Computed values

At the HSE06@PBE level, a 2D sheet of BN (space group P6̄m2) (3 layers) shows an ionisation energy of 6.59 eV.